Computed values

HSE06 predicts that the F–N complex (F$_{\mathrm{i}}$–N$_{\mathrm{O}}$) in bixbyite indium sesquioxide (charge -1, spin 1/2, about C1 symmetry, nucleus: F with 4 In at 2.22 to 2.41 Å and 4 O at 2.44 to 2.53 Å, part of the defect, 4.14 Å from the atom with the most spin) (remark: a lower, rearranged state exists; in a test radical the isotropic part was over 25% off the all-electron value) has a smallest-magnitude ¹⁹F HFC tensor principal component of -3.21 MHz, a principal fluorine-19 hyperfine coupling of intermediate magnitude of -4.94 MHz, a ¹⁹F principal hyperfine coupling constant (largest in magnitude) of -5.29 MHz and a core contribution to the ¹⁹F Fermi-contact hyperfine coupling of 1.00 MHz.

HSE06 predicts that F on C's site next to interstitial F in 4H-SiC [P63mc] (4H polytype, charge +1, spin 1/2, on the quasi-cubic site of C, about C1 symmetry, nucleus: F with 2 Si at 1.76 to 1.82 Å, part of the defect, 1.82 Å from the atom with the most spin) (remark: probably depends on the cell's size; in a test radical the isotropic part was over 25% off the all-electron value) has a smallest-magnitude ¹⁹F HFC tensor principal component of 776 MHz, a principal fluorine-19 hyperfine coupling of intermediate magnitude of 785 MHz, a ¹⁹F principal hyperfine coupling constant (largest in magnitude) of 802 MHz and a core contribution to the ¹⁹F Fermi-contact hyperfine coupling of 16.7 MHz.

HSE06 gives the F–Au complex (F$_{\mathrm{i}}$–Au$_{\mathrm{Si}}$) in diamond cubic elemental silicon [Fd$\bar{3}$m] (charge +1, spin 1/2, about Cs symmetry, nucleus: F with 1 Si at 1.62 Å, part of the defect, 3.19 Å from the atom with the most spin) (remark: rough, as it's sensitive to the k-mesh; in a test radical the isotropic part was over 25% off the all-electron value) a smallest-magnitude ¹⁹F HFC tensor principal component of 1.17 MHz, a principal fluorine-19 hyperfine coupling of intermediate magnitude of -15.4 MHz, a ¹⁹F principal hyperfine coupling constant (largest in magnitude) of -17.2 MHz and a core contribution to the ¹⁹F Fermi-contact hyperfine coupling of -5.27 MHz.

HSE06 predicts that the F–As complex (F$_{\mathrm{O}}$–As$_{\mathrm{Si}}$) in quartz (silicon dioxide) [P3$_{2}$21] (charge -1, spin 1/2, about C1 symmetry, nucleus: F with 1 Si at 1.58 Å, part of the defect, 2.83 Å from the atom with the most spin) (remark: this charge is never the stable one; in a test radical the isotropic part was over 25% off the all-electron value) has a smallest-magnitude ¹⁹F HFC tensor principal component of 146 MHz, a principal fluorine-19 hyperfine coupling of intermediate magnitude of 146 MHz, a ¹⁹F principal hyperfine coupling constant (largest in magnitude) of 186 MHz and a core contribution to the ¹⁹F Fermi-contact hyperfine coupling of -4.68 MHz.

HSE06 gives the vacancy–F complex (v$_{\mathrm{Ga}}$–F$_{\mathrm{O}}$) in beta-gallia (charge +1, spin 3/2, on the Ga site with 4 O at a mean 1.84 Å and the O site with 3 Ga at a mean 1.91 Å, about Cs symmetry, nucleus: F with 2 Ga at 1.96 Å, part of the defect, 3.06 Å from the atom with the most spin) (remark: the ground state is unsure; in a test radical the isotropic part was over 25% off the all-electron value) a smallest-magnitude ¹⁹F HFC tensor principal component of -2.19 MHz, a principal fluorine-19 hyperfine coupling of intermediate magnitude of -2.58 MHz, a ¹⁹F principal hyperfine coupling constant (largest in magnitude) of 5.01 MHz and a core contribution to the ¹⁹F Fermi-contact hyperfine coupling of -1.26 MHz.

HSE06 predicts that a F interstitial (F$_{\mathrm{i}}$) in monoclinic indium gallium zinc oxide [P2/m] (Ga and Zn ordered in rows, charge +2, spin 3/2, about Cs symmetry, nucleus: F with 1 Ga at 1.92 Å and 2 Zn at 1.99 to 2.00 Å, part of the defect, 4.45 Å from the atom with the most spin) (remark: in a test radical the isotropic part was over 25% off the all-electron value) has a smallest-magnitude ¹⁹F HFC tensor principal component of -11.5 MHz, a principal fluorine-19 hyperfine coupling of intermediate magnitude of 22.3 MHz, a ¹⁹F principal hyperfine coupling constant (largest in magnitude) of 38.7 MHz and a core contribution to the ¹⁹F Fermi-contact hyperfine coupling of -17.5 MHz.

HSE06 gives the N–F complex (N$_{\mathrm{O}}$–F$_{\mathrm{O}}$) in monoclinic hafnium dioxide (charge -1, spin 1/2, on the O site with 4 Hf at a mean 2.20 Å and the O site with 3 Hf at a mean 2.08 Å, about C1 symmetry, nucleus: F with 3 Hf at 2.17 to 2.29 Å, part of the defect, 2.17 Å from the atom with the most spin) (remark: in a test radical the isotropic part was over 25% off the all-electron value) a smallest-magnitude ¹⁹F HFC tensor principal component of 9.10 MHz, a principal fluorine-19 hyperfine coupling of intermediate magnitude of 10.5 MHz, a ¹⁹F principal hyperfine coupling constant (largest in magnitude) of 28.5 MHz and a core contribution to the ¹⁹F Fermi-contact hyperfine coupling of -2.47 MHz.

HSE06 gives the vacancy–F complex (v$_{\mathrm{Ge}}$–F$_{\mathrm{O}}$) in rutile germanium oxide (charge -2, spin 1/2, about Cs symmetry, nucleus: F with 2 Ge at 1.90 to 1.91 Å, part of the defect, 3.97 Å from the atom with the most spin) (remark: in a test radical the isotropic part was over 25% off the all-electron value) a smallest-magnitude ¹⁹F HFC tensor principal component of -1.07 MHz, a principal fluorine-19 hyperfine coupling of intermediate magnitude of -1.33 MHz, a ¹⁹F principal hyperfine coupling constant (largest in magnitude) of 1.94 MHz and a core contribution to the ¹⁹F Fermi-contact hyperfine coupling of 0.02 MHz.

HSE06 predicts that the H–F complex (H$_{\mathrm{i}}$–F$_{\mathrm{O}}$) in monoclinic ordered Hf$_{0.5}$Zr$_{0.5}$O$_{2}$ [Pc] (polar orthorhombic phase, Hf and Zr in alternate (001) planes, charge -1, spin 1/2, on the O site with 1 Hf and 2 Zr at a mean 2.11 Å, about C1 symmetry, nucleus: F with 2 Hf at 2.08 to 2.68 Å, 1 H at 2.10 Å, 2 Zr at 2.15 to 2.50 Å and 1 O at 2.38 Å, part of the defect, 2.15 Å from the atom with the most spin) (remark: this charge is never the stable one; in a test radical the isotropic part was over 25% off the all-electron value) has a smallest-magnitude ¹⁹F HFC tensor principal component of 7.30 MHz, a principal fluorine-19 hyperfine coupling of intermediate magnitude of 11.2 MHz, a ¹⁹F principal hyperfine coupling constant (largest in magnitude) of 76.7 MHz and a core contribution to the ¹⁹F Fermi-contact hyperfine coupling of -10.5 MHz.

HSE06 gives the vacancy–F complex (v$_{\mathrm{Ga}}$–F$_{\mathrm{N}}$) in wurtzite gallium(III) nitride (charge +1, spin 1, about Cs symmetry, nucleus: F with 3 Ga at 2.08 to 2.11 Å, part of the defect, 3.6 Å from the atom with the most spin) (remark: the ground state is unsure; in a test radical the isotropic part was over 25% off the all-electron value) a smallest-magnitude ¹⁹F HFC tensor principal component of -3.34 MHz, a principal fluorine-19 hyperfine coupling of intermediate magnitude of -5.72 MHz, a ¹⁹F principal hyperfine coupling constant (largest in magnitude) of -7.59 MHz and a core contribution to the ¹⁹F Fermi-contact hyperfine coupling of -0.53 MHz.

HSE06 gives the F–vacancy complex (F$_{\mathrm{i}}$–v$_{\mathrm{Ge}}$) in zinc-blende Si$_{0.5}$Ge$_{0.5}$ (an ordered alloy, charge -2, spin 1/2, about Cs symmetry, nucleus: F with 1 Si at 1.62 Å, part of the defect, 2.77 Å from the atom with the most spin) (remark: rough, as it's sensitive to the k-mesh; in a test radical the isotropic part was over 25% off the all-electron value) a smallest-magnitude ¹⁹F HFC tensor principal component of -10.1 MHz, a principal fluorine-19 hyperfine coupling of intermediate magnitude of -19.0 MHz, a ¹⁹F principal hyperfine coupling constant (largest in magnitude) of 26.5 MHz and a core contribution to the ¹⁹F Fermi-contact hyperfine coupling of -12.5 MHz.

HSE06 gives the vacancy–F complex (v$_{\mathrm{Sn}}$–F$_{\mathrm{O}}$) in rutile stannic oxide [P4$_{2}$/mnm] (charge -2, spin 1/2, about C1 symmetry, nucleus: F with 2 Sn at 2.05 to 2.07 Å, part of the defect, 4.54 Å from the atom with the most spin) (remark: in a test radical the isotropic part was over 25% off the all-electron value) a smallest-magnitude ¹⁹F HFC tensor principal component of -0.89 MHz, a principal fluorine-19 hyperfine coupling of intermediate magnitude of -1.00 MHz, a ¹⁹F principal hyperfine coupling constant (largest in magnitude) of 1.44 MHz and a core contribution to the ¹⁹F Fermi-contact hyperfine coupling of 0.00 MHz.